Task: estimate the DD-r²SCAN result for C on N's site next to Ti on Al's site in wurtzite AlN (P63mc) (in its lowest form at each charge) (remark: not checked against measurements).
Answer: lowest principal value of the elastic dipole (positive if it expands the crystal) (charge 0) 3.9 eV, middle principal value of the elastic dipole (positive if it expands the crystal) (charge 0) 10.6 eV and highest principal value of the elastic dipole (positive if it expands the crystal) (charge 0) 10.6 eV

Task: estimate the PBEsol result for Mg on Ta's site next to a vacancy of Ta in Ta (Im-3m) (in the lowest form on its migration path) (remark: a rival form or path lies close; this method missed its lab check).
Answer: lowest principal value of the elastic dipole (positive if it expands the crystal) -9.4 eV, middle principal value of the elastic dipole (positive if it expands the crystal) -7.0 eV and highest principal value of the elastic dipole (positive if it expands the crystal) -7.0 eV

Task: estimate the HSE06 result for Li on Zn's site next to a vacancy of In in InGaZnO4 (P2/m) (with its cations ordered, in its lowest form at each charge) (remark: the pair may not be bound; the supercell may bias an open shell's anisotropy; not checked against measurements).
Answer: lowest principal value of the elastic dipole (positive if it expands the crystal) (charge -3, Fermi level at the valence band top) -3.8 eV, middle principal value of the elastic dipole (positive if it expands the crystal) (charge -3, Fermi level at the valence band top) 0.9 eV and highest principal value of the elastic dipole (positive if it expands the crystal) (charge -3, Fermi level at the valence band top) 3.9 eV

Task: estimate the HSE06 result for Ni at the Si position (NiSi) in sinoite (disilicon dinitride oxide) (in its lowest form at each charge) (remark: the spin is unsure; the supercell may bias an open shell's anisotropy; not checked against measurements).
Answer: lowest principal value of the elastic dipole (positive if it expands the crystal) (charge 0) 4.1 eV, middle principal value of the elastic dipole (positive if it expands the crystal) (charge 0) 6.5 eV and highest principal value of the elastic dipole (positive if it expands the crystal) (charge 0) 9.1 eV

Q: What does HSE06 give for Re at the Ga position (ReGa) in wurtzite gallium(III) nitride (P63mc, no. 186) (in its lowest form at each charge) (remark: not checked against measurements)?
A: The lowest principal value of the elastic dipole (positive if it expands the crystal) (charge 0) is 2.4 eV, the middle principal value of the elastic dipole (positive if it expands the crystal) (charge 0) is 6.6 eV and the highest principal value of the elastic dipole (positive if it expands the crystal) (charge 0) is 6.6 eV.

Q: What does r²SCAN give for Ti on Al's site in θ-CuAl2 (I4/mcm) (remark: not checked against measurements)?
A: The lowest principal value of the elastic dipole (positive if it expands the crystal) is -1.8 eV, the middle principal value of the elastic dipole (positive if it expands the crystal) is 1.1 eV and the highest principal value of the elastic dipole (positive if it expands the crystal) is 1.2 eV.

Task: estimate the r²SCAN result for the In-Al pair (InSi–AlSi) in c-silicon (in its lowest form at each charge).
Answer: lowest principal value of the elastic dipole (positive if it expands the crystal) (charge -1, Fermi level at the valence band top) 4.6 eV, middle principal value of the elastic dipole (positive if it expands the crystal) (charge -1, Fermi level at the valence band top) 12.7 eV and highest principal value of the elastic dipole (positive if it expands the crystal) (charge -1, Fermi level at the valence band top) 12.7 eV

Q: What does DD-r²SCAN give for the N-Al pair (NO–AlZr) in HZO (HfZrO4) (Pc, no. 7) (an ordered alloy, in its lowest form at each charge) (remark: the supercell may bias an open shell's anisotropy; not checked against measurements)?
A: The lowest principal value of the elastic dipole (positive if it expands the crystal) (charge +1, Fermi level at the valence band top) is -0.5 eV, the middle principal value of the elastic dipole (positive if it expands the crystal) (charge +1, Fermi level at the valence band top) is 0.9 eV and the highest principal value of the elastic dipole (positive if it expands the crystal) (charge +1, Fermi level at the valence band top) is 3.6 eV.

Q: What does HSE06 give for Mg on Si's site next to a vacancy of N in β-Si3N4 (P63/m) (in its lowest form at each charge) (remark: the supercell may bias an open shell's anisotropy; not checked against measurements)?
A: The lowest principal value of the elastic dipole (positive if it expands the crystal) (charge -2, Fermi level at the valence band top) is 4.9 eV, the middle principal value of the elastic dipole (positive if it expands the crystal) (charge -2, Fermi level at the valence band top) is 13.3 eV and the highest principal value of the elastic dipole (positive if it expands the crystal) (charge -2, Fermi level at the valence band top) is 16.8 eV.

Q: What does HSE06 give for O on C's site next to O on C's site in 4H-SiC (P63mc) (in its lowest form at each charge) (remark: not checked against measurements)?
A: The lowest principal value of the elastic dipole (positive if it expands the crystal) (charge 0) is -7.1 eV, the middle principal value of the elastic dipole (positive if it expands the crystal) (charge 0) is 4.6 eV and the highest principal value of the elastic dipole (positive if it expands the crystal) (charge 0) is 15.3 eV.

Q: What does r²SCAN give for a Mn dopant on an Y site in cubic yttrium sesquioxide (Ia-3) (ground-state configuration in each charge state) (remark: the supercell may bias an open shell's anisotropy; not checked against measurements)?
A: The lowest principal value of the elastic dipole (positive if it expands the crystal) (charge 0) is -15.8 eV, the middle principal value of the elastic dipole (positive if it expands the crystal) (charge 0) is -8.5 eV and the highest principal value of the elastic dipole (positive if it expands the crystal) (charge 0) is -6.6 eV.

Task: estimate the r²SCAN result for interstitial Li (Li_i) in sapphire (aluminum oxide) (in the lowest form on its migration path) (remark: a rival form or path lies close; not checked against measurements).
Answer: lowest principal value of the elastic dipole (positive if it expands the crystal) (charge +1, Fermi level at the valence band top) -0.7 eV, middle principal value of the elastic dipole (positive if it expands the crystal) (charge +1, Fermi level at the valence band top) -0.7 eV and highest principal value of the elastic dipole (positive if it expands the crystal) (charge +1, Fermi level at the valence band top) 20.0 eV